First-principles data

1. N3SO2F (Cc, #9): rev-vdW-DF2 calculated VBM–CBM gap 4.51 eV
2. Cu2NiSiSe4 (Fmm2): HSE06 (remark: doubtful) calculated VBM–CBM gap 0.41 eV
3. TiNbO4 (I-4m2, #119), +2% uniaxial strain along [001], other dimensions held: HSE06 calculated VBM–CBM gap 0.00 eV
4. CsNa2LaBr6 (R3): DD-RSH-CAM calculated VBM–CBM gap 7.34 eV
5. Nb10CoRh (C2/m, #12): WC calculated VBM–CBM gap 0.00 eV
6. PtPd (I41/amd): rev-vdW-DF2 calculated VBM–CBM gap 0.00 eV
7. AuAg4 (Immm, #71): HSE06 calculated VBM–CBM gap 0.00 eV
8. InGaB2Sb4 (Amm2): HSE06 calculated VBM–CBM gap 0.00 eV
9. ordered In0.5Ga0.25Al0.25Sb (R3m, #160): AM05 calculated VBM–CBM gap 0.00 eV
10. In4As2NP (Cm), +3% uniaxial strain along [001]: r²SCAN calculated VBM–CBM gap 0.00 eV
11. chalcopyrite BeSiN2, +2% biaxial strain in the (110) plane, other dimensions held: r2SCANh calculated VBM–CBM gap 4.93 eV
12. VTa2 (I4/mmm, #139): HISS calculated VBM–CBM gap 0.00 eV